| crystal | space group | case | functional | remark | result |
|---|---|---|---|---|---|
| (010) PbN3Br surface | Pnma | d_slab = 8.4 Å | HSE06 | - | calculated smallest direct gap 3.939 eV |
| Zr2IrNiGe4 | Pm | - | vdW-DF2 | - | calculated band gap 0.00 eV |
| Fe2Pd6Au | Fmmm | neutral Pd monovacancy (next to 2 Au, 2 Fe and 8 Pd), 27 atoms per supercell | r2SCAN | - | mean outward shift of the defect site's first shell of neighbours -0.027 Å; largest shift of a host atom 0.139 Å |
| Na2GeSe3 | P2_1/c | P substitutional on Se (site 2 of 3), on 1 of 12 sublattice sites | PBEsol | - | net spin moment of the cell 1 μB; largest spin moment on one atom 0.370 μB |
| (11-20) InGa3N2As2 surface | P3m1 | d_slab = 9.1 Å | HSE03 | - | calculated band gap 0.41 eV |
| (010) AuBiO2 surface | P2_1/m | d_slab = 10.9 Å | HSE06 | - | calculated smallest direct gap 2.746 eV |
| (001) calcium metaplumbate surface | Pnma | d_slab = 11.3 Å | PBEsol+D3(BJ) | doubtful: it includes the strain energy of another functional's geometry | surface energy 1.41 J/m² |
| Zn2In3AlO8 | R-3m | neutral Al-on-Zn antisite defect, 28 atoms per supercell | HSE06 | - | calculated widest gap near the Fermi level 2.925 eV; calculated gap between filled and empty levels 0.000 eV |
| Ti3Mo | Imma | - | PET-OMAD-S (machine-learned potential) | - | formation energy 0.01 eV per atom |
| Sr2Pt2Pd2P3 | I-4m2 | - | PBEsol | - | volume 18.4 Å³ per atom |
| (11-20) Hf2NiCu3Ga2 surface | P3m1 | d_slab = 6.2 Å | HSE06 | - | work function 4.73 eV |
| Al4SiN2S | Fmm2 | - | HSE06 | - | calculated band gap 0.00 eV |
| BaPt4In6 | I-42m | - | PET-MAD-S 1.6 (machine-learned potential) | without LO-TO splitting | highest zone-center phonon frequency 202 cm⁻¹ |
| MgAu2Zn | Immm | - | PBEsol | - | calculated band gap 0.00 eV |
| Zr4FeCo | I422 | Hf substitutional on Zr, on 1 of 16 sublattice sites | optB88-vdW | doubtful: it includes the strain energy of another functional's geometry | substitution energy -0.12 eV |
| Mg7In | Fm-3m | - | r2SCAN+D3(BJ)-ATM | doubtful | density of states within about 0.4 eV of the Fermi level 0.369 states/eV per atom |